DFT results

compound  symmetry  system  method  remark  θ$_{D}$^el [K]
triclinic ordered Ge$_{0.5}$Sn$_{0.25}$Si$_{0.25}$O$_{2}$  P1  1/1 SL  DFT-PBEsol  -  294.8
orthorhombic ordered Cd$_{0.5}$Hg$_{0.5}$As$_{2}$  F222  1/1 SL  PET-OMAD-S (machine-learned potential)  -  179.1
tetragonal ordered GaSb$_{0.5}$As$_{0.5}$  P$\bar{4}$m2  3/3 SL  DFT-PBE  doubtful: the k-mesh, or the interpolation on it, may be too coarse  270.0
AgPb  P4/nmm  2 + 2 superlattice  DFT-PBEsol  -  129.0
tetragonal ordered GaAs$_{0.5}$P$_{0.5}$  P$\bar{4}$m2  2/2 SL  GFN1-xTB (tight binding)  -  315.1
monoclinic ordered GeS$_{0.5}$Se$_{0.5}$  Cm  -  PET-MAD-S 1.6 (machine-learned potential)  doubtful: it relaxed to a cell whose proportions differ from the given one's by over 8%  236.8
Sc2ZrAs2SeS  Pmmm  1 + 1 superlattice  MACE-MPA-0 (machine-learned potential)  -  369.9
orthorhombic Ta$_{3}$AsP$_{2}$  Imm2  -  SevenNet-0 (machine-learned potential)  -  305.0
TiNiCo2Si2  Pmc21  1 + 1 superlattice  PET-OMat-S (machine-learned potential)  -  478.2
monoclinic ordered MgS$_{0.5}$Se$_{0.25}$Te$_{0.25}$  Pm  -  PET-MAD-S 1.6 (machine-learned potential)  -  271.5
CuAgPdSn  Pm  1 + 1 superlattice  PET-OMat-S (machine-learned potential)  -  193.8
monoclinic PdPtAs$_{4}$  C2  2/2 SL  DFT-PBEsol  -  291.9
orthorhombic ordered Cs$_{0.5}$Rb$_{0.5}$CaYTe$_{3}$  Amm2  1/1 SL  MACE-MPA-0 (machine-learned potential)  -  132.3
hexagonal SrEuTl$_{4}$  P$\bar{6}$m2  1/1 SL  PET-OMat-S (machine-learned potential)  -  132.5
hexagonal MgVAsP  P$\bar{6}$m2  2/2 SL  PET-OMat-S (machine-learned potential)  -  382.9
HfTiCN  P3m1  1 + 1 superlattice  MACE-MPA-0 (machine-learned potential)  -  555.1